DFT results

Ga3Ge3Mn10 in P-62m by DFT (PBEsol) -> bulk modulus B 136 GPa